Task: estimate the transition-state theory on r²SCAN+rVV10 result for bis(ethylcyclopentadienyl)ruthenium adsorbed on a full inhibitor layer of benzotriazole (bound by benzotriazole + NH2* → C6H4N3* + NH3; 3.4 per nm²), less one molecule per cell, on amorphous Si3N4 with surface densities of 4.3 NH2 and 4.3 NH per nm² (10 Pa gas pressure, 1.16 nm² cell) (remark: not checked against measurements; one patch of a glass that a learned potential made; the slab has a lower form; with estimated vibrations).
Answer: log10 of the equilibrium fractional coverage of the molecular (non-dissociated) precursor state at 250 °C, ignoring its reactions -4.6

Q: What does transition-state theory on r²SCAN+rVV10 give for MoCl5 adsorbed on a full inhibitor layer of (dimethylamino)trimethylsilane (bound by SiMe3(NMe2) → SiC5H14N* + ½ H2; 2.0 per nm²) on clean Mo(110) (10 Pa gas pressure, 1.54 nm² cell) (remark: not checked against measurements; the inhibitors move aside, over an unknown barrier; with estimated vibrations)?
A: The log10 of the equilibrium fractional coverage of the molecular (non-dissociated) precursor state at 400 °C, ignoring its reactions is 0.0.

Q: What does transition-state theory on optB88-vdW//r²SCAN+rVV10 give for tricarbonyl(trimethylenemethane)ruthenium adsorbed on a full inhibitor layer of iodoethane (bound by EtI → C2H5* + I*; 2.7 per nm²), less one molecule per cell, on clean Cu(111) (10 Pa gas pressure, 1.48 nm² cell) (remark: not checked against measurements; with estimated vibrations)?
A: The log10 of the equilibrium fractional coverage of the molecular (non-dissociated) precursor state at 250 °C, ignoring its reactions is -6.4.

Task: estimate the transition-state theory on r²SCAN+rVV10 result for HfCl4 adsorbed on a full inhibitor layer of aniline (bound by aniline + OH* → C6H6N* + H2O; 4.2 per nm²), less one molecule per cell, on amorphous HfO2 with 6.7 OH per nm² (1.19 nm² cell, gas at 10 Pa) (remark: not checked against measurements; it binds more strongly between the inhibitors; one patch of a glass that a learned potential made; rates may be too high at low temperature; with estimated vibrations).
Answer: log10 of the equilibrium fractional coverage of the molecular (non-dissociated) precursor state at 250 °C, ignoring its reactions -7.8

Task: estimate the transition-state theory on r²SCAN+rVV10 result for aniline adsorbed on low-cristobalite SiO2(101) carrying 4.9 surface-bound NH2 species per nm² (10 Pa gas pressure, 1.63 nm² cell) (remark: not checked against measurements; the slab has a lower form; the surface is metastable, as it has a lower form).
Answer: log10 of the equilibrium fractional coverage of the molecular (non-dissociated) precursor state at 250 °C, ignoring its reactions -6.6

Task: estimate the transition-state theory on r²SCAN+rVV10 result for HfCl4 adsorbed on a full inhibitor layer of 1,3-diisopropylimidazol-2-ylidene (bound by IiPr → C9H15N2* + ½ H2; 1.3 per nm²), less one molecule per cell, on bare W(110) (1.48 nm² cell, gas at 10 Pa) (remark: not checked against measurements; with estimated vibrations).
Answer: log10 of the equilibrium fractional coverage of the molecular (non-dissociated) precursor state at 250 °C, ignoring its reactions 0.0

Q: What does transition-state theory on rev-vdW-DF2//r²SCAN+rVV10 give for MoCl5 adsorbed on clean TiSi2(001) with the C54 structure (10 Pa gas pressure, 1.57 nm² cell) (remark: not checked against measurements; the slab has a lower form)?
A: The log10 of the equilibrium fractional coverage of the molecular (non-dissociated) precursor state at 250 °C, ignoring its reactions is 0.0.

Task: estimate the transition-state theory on optB88-vdW//r²SCAN+rVV10 result for MoO2Br2 adsorbed on a full inhibitor layer of aniline (bound by aniline → C6H6N* + ½ H2; 4.5 per nm²), less one molecule per cell, on clean (100) surface of TiN (10 Pa gas pressure, 1.78 nm² cell) (remark: not checked against measurements; with estimated vibrations).
Answer: log10 of the equilibrium fractional coverage of the molecular (non-dissociated) precursor state at 400 °C, ignoring its reactions 0.0

Task: estimate the transition-state theory on HSE06-D3(BJ)//r²SCAN+rVV10 result for H2 adsorbed on a full inhibitor layer of ethanethiol (bound by EtSH + OH* → C2H5S* + H2O; 4.5 per nm²) on amorphous Al2O3 with 7.2 OH per nm² (1.11 nm² cell, gas at 10 Pa) (remark: r2SCAN+rVV10 missed its lab check on layers' densities and losses; one patch of a glass that a learned potential made; the slab has a lower form).
Answer: log10 of the equilibrium fractional coverage of the molecular (non-dissociated) precursor state at 250 °C, ignoring its reactions -7.8

Task: estimate the transition-state theory on r²SCAN+rVV10 result for tricarbonyl(trimethylenemethane)ruthenium adsorbed on a full inhibitor layer of 2,2,6,6-tetramethyl-3,5-heptanedione (enol) (bound by Hthd → C11H19O2* + ½ H2; 1.9 per nm²) on clean Ru(0001) (10 Pa gas pressure, 1.57 nm² cell) (remark: not checked against measurements; the adsorbed precursor has a lower state, perhaps behind a barrier; with estimated vibrations).
Answer: log10 of the equilibrium fractional coverage of the molecular (non-dissociated) precursor state at 250 °C, ignoring its reactions -8.7